DFT results

## AcAgTeSe (R-3m, no. 166)
r2SCAN+rVV10 results
CBM effective mass: 0.34 m₀

## Ca4AsNTe (Cmcm)
r2SCAN+rVV10 results
CBM effective mass: 0.35 m₀

## Cs2HoTmSe4 (P2/m, no. 10)
r2SCAN+rVV10 results
CBM effective mass: 0.45 m₀

## Cs2PbPuO6 (C2/m, no. 12)
r2SCAN results
CBM effective mass: 29.00 m₀

## KNaZn2P2 (P-3m1)
r2SCAN results
CBM effective mass: 0.40 m₀

## Rb2LiPuCl6 (Fm-3m, no. 225)
r2SCAN+rVV10 results
CBM effective mass: 30.00 m₀

## MnInTiSe3 (P21/m, no. 11)
r2SCAN results
CBM effective mass: 2.00 m₀

## Sr2GaCmO5 (Fmmm, no. 69)
r2SCAN results
CBM effective mass: 0.49 m₀